Calculated properties

r²SCAN run on CaZnOS (P63mc) finished: ratio of maximum to minimum directional lattice thermal conductivity at 300 K from the Boltzmann transport equation with the r2SCAN functional = 1.27, worst-direction phonon thermal conductivity kph at 300 K (Boltzmann transport, r2SCAN) = 6.01 W/mK, ⟨Γ/ω⟩ (phonon BTE, r2SCAN, 300 K) = 1.7 %, maximum directional lattice thermal conductivity at 300 K from the Boltzmann transport equation with r2SCAN = 7.63 W/mK, κ-weighted median phonon MFP (r2SCAN, BTE, 300 K) = 24.3 nm, average lattice thermal conductivity κL at 300 K without isotope scattering (Boltzmann transport equation, r2SCAN) = 7.23 W/mK
r²SCAN run on Mg₂NF (I4₁/amd) finished: ratio of maximum to minimum directional lattice thermal conductivity at 300 K from the Boltzmann transport equation with the r2SCAN functional = 1.47, worst-direction phonon thermal conductivity kph at 300 K (Boltzmann transport, r2SCAN) = 11.06 W/mK, r2SCAN average phonon linewidth-to-frequency ratio at 300 K = 2.0 %, maximum directional lattice thermal conductivity at 300 K from the Boltzmann transport equation with r2SCAN = 16.24 W/mK, κ-weighted median phonon MFP (r2SCAN, BTE, 300 K) = 59.9 nm, average lattice thermal conductivity κL at 300 K without isotope scattering (Boltzmann transport equation, r2SCAN) = 14.82 W/mK
r²SCAN run on CuPN2 (I-42d) finished: ratio of maximum to minimum directional lattice thermal conductivity at 300 K from the Boltzmann transport equation with the r2SCAN functional = 1.29, lowest directional κL at 300 K (r2SCAN) = 13.20 W/mK, ⟨Γ/ω⟩ (phonon BTE, r2SCAN, 300 K) = 2.4 %, maximum directional lattice thermal conductivity at 300 K from the Boltzmann transport equation with r2SCAN = 16.94 W/mK, κ-weighted median phonon MFP (r2SCAN, BTE, 300 K) = 283.9 nm, average lattice thermal conductivity κL at 300 K without isotope scattering (Boltzmann transport equation, r2SCAN) = 14.48 W/mK